{"formula": "BaIrAl6", "sg": "P4/mmm", "xc": "DFT (r2SCAN)", "imaginary part of the dielectric constant due to interband transitions at 3 eV": 15, "imaginary part of the dielectric constant due to interband transitions at 5 eV": 6.3}
{"formula": "LaNiSn2", "sg": "Cmcm", "xc": "DFT (r2SCAN)", "imaginary part of the dielectric constant due to interband transitions at 0.5 eV": 34, "imaginary part of the dielectric constant due to interband transitions at 0.75 eV": 20, "imaginary part of the dielectric constant due to interband transitions at 1 eV": 19, "imaginary part of the dielectric constant due to interband transitions at 1.25 eV": 22, "imaginary part of the dielectric constant due to interband transitions at 1.5 eV": 21, "imaginary part of the dielectric constant due to interband transitions at 2 eV": 17}
{"formula": "AuBa2Ge3Pd4", "sg": "P-4m2", "xc": "DFT (r2SCAN)", "imaginary part of the dielectric constant due to interband transitions at 0.5 eV": 67, "imaginary part of the dielectric constant due to interband transitions at 0.75 eV": 50, "imaginary part of the dielectric constant due to interband transitions at 1 eV": 28, "imaginary part of the dielectric constant due to interband transitions at 1.25 eV": 20, "imaginary part of the dielectric constant due to interband transitions at 1.5 eV": 16, "imaginary part of the dielectric constant due to interband transitions at 2 eV": 10}
{"formula": "BBeNbTa", "sg": "Amm2", "xc": "DFT (r2SCAN)", "imaginary part of the dielectric constant due to interband transitions at 0.5 eV": 43, "imaginary part of the dielectric constant due to interband transitions at 0.75 eV": 19, "imaginary part of the dielectric constant due to interband transitions at 1 eV": 15, "imaginary part of the dielectric constant due to interband transitions at 1.25 eV": 18, "imaginary part of the dielectric constant due to interband transitions at 1.5 eV": 19, "imaginary part of the dielectric constant due to interband transitions at 2 eV": 20}